Simulation summary

As2Se2Te [No. 166] / HSE06, on the structure from r2SCAN+rVV10 / ε∞ (HSE06) 34.19
AgAlS4Sn [No. 82], element: S, hole: whole / r2SCAN, with a whole hole / first inflection point of the S K-edge with a full core hole 2470.4 eV / position of the first S K-edge XANES peak (full core hole) 2470.9 eV / cross-section σ at the first sulfur K-edge NEXAFS peak with a full 1s hole 0.115 Mb / energy of the strongest S K-edge peak (full core hole) 2473.5 eV
Ag2Ba2Te3 [No. 12] / r2SCAN+rVV10 / total magnetic moment per atom 0.00 Bohr magnetons per atom
Ag3AsMo3O13 [No. 2], (011) facet / r2SCAN / surface energy γ 0.38 J m⁻²
AlGe3Y2 [No. 62] / r2SCAN / shear modulus 44 GPa / elastic modulus (E) 110 GPa
FeO6SbV [No. 102] / r2SCANh / formation energy from the elements -2.02 eV per atom
ClO2SbSr [No. 63] / r2SCAN's bands fitted to HSE06's (with spin-orbit coupling) / HSE06 band gap of the underlying bands, including spin–orbit coupling 4.23 eV
ordered CdSe0.5S0.5 [No. 160] / Boltzmann equation in r2SCAN+rVV10 / wave-like tunneling fraction of the lattice thermal conductivity at 300 K from the Boltzmann transport equation with r2SCAN 1.00 % / κL anisotropy (max/min) at 300 K from the r²SCAN phonon BTE 1.01 / smallest principal value of the lattice thermal conductivity tensor at 300 K from the Boltzmann transport equation with r²SCAN 5.94 W/m·K / mean relative spectral width of the phonon modes at 300 K from Boltzmann transport theory at the r²SCAN level 1.90 % / κl,avg (300 K, phonon BTE, r2SCAN) 5.96 W/m·K
Pd4Sb2Sr [No. 136], (210) facet / r2SCAN / surface energy γ 0.90 J m⁻²
Ba4Br4Si [No. 12] / a calculation of effective masses (r2SCAN on HSE06's structure, without spin-orbit coupling) / splitting between the spin-up and spin-down conduction band minima 0.00 eV / energy separation to the next conduction band at the CBM 0.85 eV / smallest energy separation to the next band among states near the valence band maximum 0.28 eV / effective hole mass mh* along the direction of smallest mass 0.60 m₀ / depth of the highest opposite-spin valence state below the valence band maximum 0.00 eV / energy separation between the highest and second-highest valence bands at the VBM k-point 0.41 eV
Ti5ON4 [I4/m] / phonons alone in r2SCAN, at 300 K / mean free path of conduction electrons at 300 K with the r2SCAN meta-GGA 3.4 nm
YNbNi2Sn2 [R3m] / r2SCAN / formation energy from the elements -0.56 eV per atom
Ni3Sn7 [Im-3m] / PBEsol / logarithmically averaged phonon energy ħω_log 9.3 meV / λL (clean limit) 61 nm / ξ0 (clean limit) 201 nm / superconducting gap anisotropy on the Fermi surface 23 % / λ⟨ω²⟩ 86 meV²
ordered Ge0.125Si0.875 [No. 215] / r2SCAN / formation energy from the elements 0.00 eV per atom
InScTe3 [No. 36] / r2SCAN+rVV10 / atomic volume 33.1 Å3/atom
LiBaB3S6 [Cc] / HSE06 / computed bandgap energy 3.80 eV
Mg2ZnS3 [Cc] / r2SCAN+rVV10 / max. k_t² 1.6 % / maximum longitudinal piezoelectric coefficient d33 4.8 pC/N / e33,max 0.33 C m⁻² / largest thin-film transverse piezoelectric coefficient e31,f 0.30 C m⁻² / maximum longitudinal piezoelectric voltage coefficient 74.9 mV m/N / max. harvester FoM e31,f²/ε 1.5 GPa
clinopyroxene CaGe2O6Zn / HSE06 / total magnetic moment per atom 0.00 Bohr magnetons per atom
MnO12Sr4Ti3 [No. 166] / Meep, on r2SCAN+U with the gap of HSE06 / ER of the wire-grid polarizer (WGP) at 248 nm 28.0 dB / wire-grid transmittance T at λ = 248 nm 46 %
Os2SrTa2 [No. 139], (001) facet / r2SCAN / workfunction 2.70 eV
MgHgSi2As4 [I-4], (101) surface / r2SCAN (remark: may be polar) / surface energy γ 0.75 J m⁻²
Ag2O3 [Fdd2] / HSE06 / computed lowest direct bandgap 1.96 eV
hydrazoic acid [No. 9] / r2SCAN+rVV10 / total magnetic moment per atom 0.00 Bohr magnetons per atom
N3Sc2Ti [No. 139] / linear response in r2SCAN / electron-phonon coupling parameter λel-ph 0.44
Ca4O9Ta2 [No. 165] / r2SCAN+rVV10 / total magnetic moment per atom 0.00 Bohr magnetons per atom
IMnO6Rb [No. 149] / r2SCAN+U (remark: the magnetic order is undecided) / total magnetic moment per atom 0.33 Bohr magnetons per atom
fcc nickel / PBEsol / total magnetic moment per atom 0.63 Bohr magnetons per atom [observed: saturation moment per atom 0.62 μB (ground state)]
In2OTi6 [No. 12] / r2SCAN, for the best-conducting or the mean polarisation (remark: above a zero of ε1 at 0.18 eV that is too damped to count) / lowest plasmon energy for the most conductive or the average polarisation 14.41 eV
KLiS [No. 129] / HSE06 with spin-orbit coupling / ΔEg (smallest vertical gap minus band gap, HSE06 with SOC) 0.03 eV / Eg(HSE06) − Eg(HSE06+SOC) 0.03 eV
C2In2Nb3Zr [No. 156] / r2SCAN / atomic volume 16.4 Å3/atom
OSc6 [No. 162], (11-20) facet / r2SCAN / surface energy γ 1.30 J m⁻²
Fe3Co4Ge2 [P-3m1] / r2SCAN / atomic volume 11.6 Å3/atom